First-principles data

Crystal	Case	Theory	Remark	Result
interfacial F in the Rh(111)/Si3N4(0001) coincidence interface (beta polymorph of Si3N4)	on the most strongly compressed Rh site, 1.56 nm²/solute, 25:3 matched surface cells, rotated 30°, Si3N4 strained by 2%/2%	r²SCAN	not checked against measurements; an idealized interface, with no sites tried inside the Si3N4; the solute relaxes over 1 Å off that site	segregation energy relative to a substitutional site in bulk Rh (negative = favorable segregation) -1.96 eV
gaseous ReS	name: rhenium monosulfide	ωB97X-D3(BJ)	a ground state's spin is unsure	ZPE 0.034 eV; harmonic wavenumber (ωe) 542 cm-1